Simulation summary

According to LAK on r2SCAN geometries, an O atom (bonded to 4 In at 2.09 to 2.26 Å) in In-Ga-Zn oxide (amorphous, 10:1:1 metal atomic ratio) (no defects, quench #1) (remark: such values missed their lab check; a learned potential made the glass) has a quadrupole coupling C_Q of ¹⁷O of -1.89 MHz.

At the r2SCAN+rVV10 level, HfCl4 adsorbed on α-cristobalite SiO$_{2}$(101) surface with 4.9 Si-H groups per nm² (simulation cell cross-section 1.63 nm²) shows a change in the cell's dipole moment on adsorption (positive if its positive end points outward) of -0.05 e Å, a zero-point correction to the adsorption energy of 0.01 eV and a harmonic entropy of adsorption (250 °C, 1 bar) of -158 J/(mol K).

According to DFT (r2SCAN), an O atom (bonded to 1 In, 1 Ga and 3 Zn; to 1 In, 1 Ga and 2 Zn without the defect; 3.31 Å from the defect) at interstitial H (charge +1; as a hydroxyl; nearest metals Zn at 2.3 Å, Zn at 2.4 Å, Zn at 2.4 Å, In at 2.5 Å and Zn at 2.6 Å) in amorphous In-Ga-Zn oxide (In:Ga:Zn = 1:1:4) (remark: not checked against measurements; a learned potential made the glass; includes a lasting rearrangement of the glass; without the cell's charged background, about 0.2 eV higher per unit of positive charge; with the core hole its sign may differ) has an initial-state O 1s binding-energy shift (relative to its element's mean in the defect-free film) of -0.26 eV and an initial-state O 1s binding-energy shift (relative to the same atom without the defect) of -0.30 eV.

According to DFT (r2SCAN), MoSi2 (space group I4/mmm) (C11b structure, in tension along [100], other stresses relaxed) (remark: past the first instability in r2SCAN) has a true tensile stress (at 15% tensile strain) of 39.3 GPa, a true tensile stress (at 16.4% tensile strain) of 40.5 GPa, a true tensile stress (at 17.5% tensile strain) of 39.7 GPa, a true tensile stress (at 18.1% tensile strain) of 39.0 GPa, a true tensile stress (at 18.8% tensile strain) of 37.1 GPa and a true tensile stress (at 20% tensile strain) of 33.2 GPa.

According to DFT (r2SCAN), the recoil ejection of F from the surface of rearranged form of fluorinated β-Ga2O3(010), with terminal F and bridging F (kick along the outward normal to the F atom, which has 1 F-Ga bond to the surface and is outermost, 1.37 nm² cell at 0 K) has a length of its F-Ga bond to the surface (before the kick) of 1.73 Å, a Bader charge of the kicked F (before the kick) of -0.67 e and a mean Bader charge of the Ga bonded to it (before the kick) of 2.04 e.

At the r2SCAN+rVV10 level, the polar o-phase of HfO$_{2}$ (Pca2₁) ((101) epitaxial film, in-plane biaxial strain +2%) shows a volume per cation site of 33.87 Å³, a mean polar displacement of the anions from their fluorite sites of 0.268 Å and a mean in-plane stress (positive if tensile) of 7.4 GPa.

According to DFT-PBEsol, randomly placed interstitial O atoms in NiSi2 (space group Fm-3m) (12.1 per 100 lattice sites) (remark: many defects may have changed form on relaxing; not fully relaxed) has a typical distance from O to the nearest O of 2.82 Å, a typical distance from O to the nearest Ni of 1.94 Å, a typical distance from O to the nearest Si of 1.70 Å, a typical distance from Ni to the nearest Ni of 3.62 Å, a typical distance from Ni to the nearest Si of 2.25 Å and a typical distance from Si to the nearest Si of 2.53 Å.

According to DD-PBE0 on HSE06 geometries, a substitutional manganese impurity in Si (charge 0, spin 3/2, about C3v symmetry, nucleus: Si with 4 Si at 2.35 to 2.37 Å, 3.84 Å from the atom with the most spin, mean of 6 alike) (remark: may be spin-contaminated; the isotropic part lacks core polarization) has an isotropic ²⁹Si hyperfine coupling a of -3.72 MHz and an axial ²⁹Si hyperfine coupling b (A∥ = a + 2b) of 0.31 MHz.

At the PBE0-D3(BJ)/SMD//B3LYP-D4 with no outer waters level, the aqueous conversion of [In(C2H4N4)(H2O)5]³⁺ (octahedral, singlet, ligand bound by 1 ring N, protonated at ring N) to [In(C2H4N4)(H2O)6]³⁺ (pentagonal bipyramidal, singlet, ligand bound by 1 ring N, protonated at ring N) (balanced by liquid water; ligand, in any protonation state: 3-amino-1,2,4-triazole) (remark: not checked against measurements) shows a standard Gibbs energy change at 25 °C of 24.8 kJ/mol.

In the lab, Na (P63/mmc) shows a = 3.767, c = 6.154 Å (α, hP2, below 36 K). According to RPBE, hexagonal Na (space group No. 194) has a lattice constant a of 3.827 Å and a lattice constant c of 6.246 Å.

At the transition-state theory on rev-vdW-DF2//r2SCAN+rVV10 (no better than guessing on published processes) level, the initial uptake of AsH3 with no inhibitor on bare Si(100), with buckled dimers (p(2×2)) versus dried amorphous SiO2, with strained, exposed Si and 1.4 free OH per nm² (precursor pressure of 10 Pa) (remark: this method missed its lab check on sticking probabilities; first steps on ideal surfaces, not a film's selectivity; one patch of a glass that a learned potential made; the limits are for a further step that takes 1 s or no time; the slab has a lower form; this approach missed its lab check on selectivity) shows a lower limit of log10 of the uptake rate on bare Si over that on dried SiO2 (400 °C) of 6.5, a lower limit of log10 of the uptake rate on bare Si over that on dried SiO2 (500 °C) of 3.8, a lower limit of log10 of the uptake rate on bare Si over that on dried SiO2 (600 °C) of 1.9, a upper limit of log10 of the uptake rate on bare Si over that on dried SiO2 (400 °C) of 8.2, a upper limit of log10 of the uptake rate on bare Si over that on dried SiO2 (500 °C) of 8.6 and a upper limit of log10 of the uptake rate on bare Si over that on dried SiO2 (600 °C) of 9.2.

According to r2SCAN-D4//ωB97X-D3(BJ), the gas-phase dissociation PhCN → C7H4N (SMILES N#Cc1[c]cccc1) + H (parent molecule: benzonitrile) (remark: not checked against measurements) has a bond dissociation energy at 0 K of 4.63 eV.

According to r2SCAN+rVV10, the reaction Si-O + HF → Si-F + H-O of one molecule with one Si-O bond in Si$_{2}$N$_{2}$O (amorphous) (at the product geometry following scission of a representative 1.64 Å bond in a 122° Si–O–Si linkage, attacked Si originally attached to 1 O and 3 N, leaving-group O to 2 Si) (remark: a learned potential made the glass; other bonds change too; the attacked bond doesn't fully break) has a distance from the attacked Si to the leaving O of 1.90 Å, a distance from the attacked Si to the molecule's F of 1.80 Å, a distance from the molecule's F to the transferred H of 3.18 Å and a distance from the leaving O to the transferred H of 1.00 Å.

At the hybrid DFT (HSE06) level, gold at the aluminum position in AlN (most stable geometry for each charge state) (remark: not checked against measurements) shows a relaxation volume (charge -2, Fermi level at the valence band top) of 11.7 Å³, a relaxation volume (charge -2, Fermi level at the conduction band bottom) of -2.3 Å³, a slope of the formation energy with tensile biaxial strain in the (001) plane (charge -2, Fermi level at the valence band top) of -410 meV/% and a slope of the formation energy with tensile strain under uniaxial stress along [100] (charge -2, Fermi level at the valence band top) of -146 meV/%.

At the r2SCAN on r2SCAN+rVV10 geometries level, a surface Ga atom (bonded to 4 O, and to N of the adsorbate; 2.0 Å below the adsorbate-free surface's top heavy atom) beside intact adsorbed Hf(NMe2)4 on bare a-InGaZnO$_{4}$ surface (adsorbed at an areal density of 0.86/nm²) (remark: one small patch, and a learned potential made the glass; partly dissociated, with a bond stretched by over 18%) shows a Bader charge of Ga (ground state) of 1.90 e and a Bader charge of Ga (with the core hole, counting its charge) of 2.26 e.

At the r2SCAN+rVV10 level, the ligand transfer F* + BCl3 → Cl* + BFCl2, which hands Cl to a top Al atom (originally bonded to 2 O and 2 F) on amorphous-phase Al$_{2}$O$_{3}$, θ(F) = 7.2 nm⁻² (1.11 nm^2 surface supercell) (remark: one patch of a glass that a learned potential made; the surface is metastable, as it has a lower form) shows a zero-point correction to the activation barrier (from the adsorbed state) of -0.02 eV, a zero-point correction to the transition-state energy (relative to the separated reactants) of 0.00 eV, a zero-point correction to the adsorption energy before reaction of 0.03 eV and a zero-point correction to the reaction energy (from the separated reactants to the separated products) of 0.01 eV.